Computed values

Q: What does r²SCAN give for YSc2P3 in Immm, no. 71?
A: The mean Bader charge (Y) is 1.82 e, the mean Bader charge (Sc) is 1.73 e and the mean Bader charge (P) is -1.76 e.

Q: What does r²SCAN give for BaCdV2O7 in Pnma?
A: The mean Bader charge (Ba) is 1.70 e, the mean Bader charge (Cd) is 1.42 e, the mean Bader charge (V) is 2.24 e and the mean Bader charge (O) is -1.08 e.

Task: estimate the r²SCAN result for LaAg8Ga4 in I4/mmm, no. 139.
Answer: mean Bader charge (La) 1.56 e, mean Bader charge (Ag) -0.23 e and mean Bader charge (Ga) 0.08 e

Q: What does r²SCAN give for BaZn(CN2)2 in Pbca, no. 61?
A: The mean Bader charge (Ba) is 1.63 e, the mean Bader charge (Zn) is 1.23 e, the mean Bader charge (C) is 1.74 e and the mean Bader charge (N) is -1.59 e.

Q: What does r²SCAN+rVV10 give for Mg2Ga2SeS4 in P-3m1, no. 164?
A: The mean Bader charge (Mg) is 1.69 e, the mean Bader charge (Ga) is 1.31 e, the mean Bader charge (Se) is -1.63 e and the mean Bader charge (S) is -1.09 e.

Q: What does r²SCAN give for VAlB4 in Immm?
A: The mean Bader charge (V) is 1.28 e, the mean Bader charge (Al) is 2.41 e and the mean Bader charge (B) is -0.92 e.

Q: What does r²SCAN give for YCuGa in C2/m, no. 12?
A: The mean Bader charge (Y) is 1.65 e, the mean Bader charge (Cu) is -0.85 e and the mean Bader charge (Ga) is -0.80 e.

Task: estimate the r²SCAN result for FePd2Se2 in Ibam, no. 72.
Answer: mean Bader charge (Fe) 0.65 e, mean Bader charge (Pd) 0.07 e and mean Bader charge (Se) -0.40 e

Q: What does r²SCAN+rVV10 give for Mg2GeTe4 in Pnma?
A: The mean Bader charge (Mg) is 1.63 e, the mean Bader charge (Ge) is 0.48 e and the mean Bader charge (Te) is -0.94 e.

Q: What does r²SCAN give for ScHf2Zn9 in R-3m?
A: The mean Bader charge (Sc) is 1.51 e, the mean Bader charge (Hf) is 1.19 e and the mean Bader charge (Zn) is -0.43 e.

Task: estimate the r²SCAN result for Sc5Mg2Ir2Au in P4/mbm, no. 127.
Answer: mean Bader charge (Sc) 1.42 e, mean Bader charge (Mg) 0.73 e, mean Bader charge (Ir) -3.19 e and mean Bader charge (Au) -2.17 e

Q: What does r²SCAN+rVV10 give for Ac2SnBr8 in C2/m?
A: The mean Bader charge (Ac) is 2.16 e, the mean Bader charge (Sn) is 1.21 e and the mean Bader charge (Br) is -0.69 e.

Q: What does r²SCAN give for NaCdZn2F7 in Imma, no. 74?
A: The mean Bader charge (Na) is 0.91 e, the mean Bader charge (Cd) is 1.53 e, the mean Bader charge (Zn) is 1.52 e and the mean Bader charge (F) is -0.78 e.

Q: What does r²SCAN+rVV10 give for C6H6Cl2N4O2 in P-1, no. 2?
A: The mean Bader charge (C) is 1.15 e, the mean Bader charge (H) is 0.15 e, the mean Bader charge (O) is -1.19 e, the mean Bader charge (N) is -1.27 e and the mean Bader charge (Cl) is -0.18 e.

Q: What does r²SCAN give for ScRuAl3 in Pm-3m, no. 221?
A: The mean Bader charge (Sc) is 1.42 e, the mean Bader charge (Ru) is -4.28 e and the mean Bader charge (Al) is 0.95 e.

Task: estimate the r²SCAN result for Cu4Zn2Ga3 in C2/m, no. 12.
Answer: mean Bader charge (Cu) -0.20 e, mean Bader charge (Zn) 0.13 e and mean Bader charge (Ga) 0.18 e

Q: What does r²SCAN+U give for Ba2AcUO6 in P2_1/c, no. 14?
A: The mean Bader charge (Ba) is 1.57 e, the mean Bader charge (Ac) is 2.24 e, the mean Bader charge (U) is 2.78 e and the mean Bader charge (O) is -1.36 e.

Q: What does r²SCAN give for VFe2AlB4 in Pmmm, no. 47?
A: The mean Bader charge (V) is 1.33 e, the mean Bader charge (Fe) is -0.08 e, the mean Bader charge (Al) is 1.87 e and the mean Bader charge (B) is -0.76 e.

Task: estimate the r²SCAN+U result for Fe9O10 in P-1, no. 2.
Answer: mean Bader charge (Fe) 1.53 e and mean Bader charge (O) -1.38 e

Q: What does r²SCAN give for Sr3ZnGa2 in Cmmm, no. 65?
A: The mean Bader charge (Sr) is 1.26 e, the mean Bader charge (Zn) is -1.12 e and the mean Bader charge (Ga) is -1.33 e.

Q: What does r²SCAN give for MnRh5S8 in F-43m, no. 216?
A: The mean Bader charge (Mn) is 1.19 e, the mean Bader charge (Rh) is 0.59 e and the mean Bader charge (S) is -0.52 e.

Q: What does r²SCAN+rVV10 give for C6O10N10F2 in P2_1/c, no. 14?
A: The mean Bader charge (C) is 0.96 e, the mean Bader charge (O) is -0.39 e, the mean Bader charge (N) is -0.06 e and the mean Bader charge (F) is -0.65 e.

Q: What does r²SCAN give for NiRh2S4 in Fd-3m?
A: The mean Bader charge (Ni) is 0.58 e, the mean Bader charge (Rh) is 0.60 e and the mean Bader charge (S) is -0.44 e.

Task: estimate the r²SCAN+rVV10 result for C10H13NO5Rh in P-1.
Answer: mean Bader charge (N) -1.30 e, mean Bader charge (H) 0.11 e, mean Bader charge (Rh) 1.07 e, mean Bader charge (C) 0.47 e and mean Bader charge (O) -1.18 e